Calculated properties

## HfAg₂SeO₆ (space group Fm-3m, #225)
HSE06 results
average nearest-neighbor distance ⟨dNN⟩: 1.996 Å
a-axis lattice constant: 7.675 Å
⟨dNN⟩ (Se site, 6-fold coordination): 1.781 Å

## Al₅LiIr₆ (space group Cmmm, #65), +1.5% uniaxial strain along [001]
PBEsol results
DOS within ~0.4 eV of EF: 0.206 states/eV per atom
σ_uniaxial (tensile > 0): 4.742 GPa

## CdBaO₂ (space group P4/nmm, #129)
mBJ results
average electron effective mass: 0.35 m_0

## C3F3BrN2S3 (space group P21/m)
rVV10 results
average electron effective mass: 3.08 m_0

## ZnCoIrTa (space group F-43m, #216)
HSE06 results
DOS within ~0.2 eV of EF: 0.194 states/eV per atom
electron spin polarization in an energy window around EF: 97.76 %
maximum site-projected spin moment: 1.557 μB

## CuO (space group Cmce, #64), on the lattice of SnO
r²SCAN+rVV10 results
DOS within ~0.4 eV of EF: 0.684 states/eV per atom
electron spin polarization in an energy window around EF: -87.16 %
maximum site-projected spin moment: 0.534 μB
measured: unstrained CuO (C2/c): ordered moment 0.65 μB (for Cu)

## Mo₃Al₂Nb₃ (space group Immm, #71)
r2SCAN results
DOS within ~0.2 eV of EF: 0.513 states/eV per atom

## AgSbGa2S5, sheet, -1% biaxial strain in its plane
r2SCAN results
E_strained − E_unstrained: 1.761 meV per atom
average in-plane stress (tensile positive): -1.603 N/m

## Zr5TaSi4 (space group P4/m), +2.4% biaxial strain in the (001) plane
PBEsol results
DOS within ~0.2 eV of EF: 0.614 states/eV per atom
E_strained − E_unstrained: 15.73 meV per atom
average in-plane stress (tensile positive): 5.851 GPa

## CuGaSi2O6 (space group R3)
HSE06 results
volume per atom: 8.9 Å3/atom

## Zr₂MoN (space group Immm, #71)
MACE-MPA-0 (machine-learned potential) results
bulk modulus B0: 168 GPa

## Bi₂Ag₆SC₄O₁₆ (space group Fd-3, #203)
r2SCAN results
ρ: 5.788 g/cm³
average nearest-neighbor distance ⟨dNN⟩: 1.639 Å
a-axis lattice constant: 14.76 Å
⟨dNN⟩ (Ag site, 6-fold coordination): 2.506 Å

## MoTa₃Si₂ (space group Fmm2, #42)
PBEsol+DMFT results
calculated band gap Eg: 0.00 eV

## RuSrBa₂S₆ (space group I4/m, #87), at 3 GPa
PBEsol results
remark: doubtful: the average over energy may be far from the value at the Fermi level itself, and can even change the other way
DOS within ~0.2 eV of EF: 0.544 states/eV per atom

## Al₅Ni₂PtCo₂ (space group Amm2, #38)
PET-OMat-S (machine-learned potential) results
remark: without LO-TO splitting
highest Γ-point phonon frequency: 365 1/cm

## Al₃InAsSb₃ (space group Pmm2, #25)
MACE-MPA-0 (machine-learned potential) results
bulk modulus B0: 52 GPa

## Co₃Fe₂Mn₅ (space group P4/mmm, #123)
MEAM (force field) results
volume per atom: 11.6 Å3/atom

## MnLiPO (space group Pmma, #51)
BEEF-vdW results
net magnetization: 0.00 μB/atom

## Ni₂PtPdTi₄Si₄ (space group Pm, #6)
AM05 results
average electron effective mass: 1.31 m_0

## TiHfO₄ (space group P-42₁m, #113), -0.8% biaxial strain in the (001) plane
MS2 results
E_strained − E_unstrained: 1.940 meV per atom
average in-plane stress (tensile positive): -3.257 GPa

## TeAsBr (space group C2/m)
PET-OMat-S+D3(BJ) (machine-learned potential) results
remark: without LO-TO splitting
highest Γ-point phonon frequency: 219 1/cm

## SnFe₃ (space group Pm-3n, #223)
r2SCAN results
ρ: 8.397 g/cm³
average nearest-neighbor distance ⟨dNN⟩: 2.490 Å
a-axis lattice constant: 4.838 Å
⟨dNN⟩ (Fe site, 14-fold coordination): 2.811 Å

## rhombohedral S (space group R-3, #148)
DD-r²SCANH results
calculated lowest direct bandgap: 4.212 eV

## Mn₃B₄ (space group Immm, #71)
HLE17 results
net magnetization: 1.04 μB/atom

## V2Ti3Si4 (space group P21/c), +1.5% biaxial strain in the (001) plane, other dimensions held
r2SCAN results
average nearest-neighbor distance ⟨dNN⟩: 2.480 Å
shortest V–X distance (X in the first shell): 2.573 Å
maximum distance from V to its first-shell neighbors: 2.709 Å

## AlGaTe2 (space group Cm)
HSE06+D3 results
calculated band gap Eg: 1.38 eV

## Hg₄SSe₂Te (space group Pmm2, #25), at 2 GPa
Stillinger-Weber (force field) results
volume per atom: 27.6 Å3/atom

## CdHg3Zn4Se8 (space group P3m1), +1.6% biaxial strain in the (10-10) plane
HSE06 results
volume per atom: 26.6 Å3/atom

## perovskite ScYO₃
evGW0@r²SCAN results
calculated lowest direct bandgap: 7.241 eV
median ħω of optical transitions: 11.27 eV

## Pb₃CoMn₂ (space group Cmmm, #65)
r2SCAN results
remark: doubtful
volume per atom: 21.9 Å3/atom

## Hf₅CN₄ (space group R-3m, #166)
MACE-MPA-0 (machine-learned potential) results
formation enthalpy: -1.68 eV atom⁻¹

## Pt₇Ag (space group R-3m, #166)
EAM (force field) results
bulk modulus B0: 233 GPa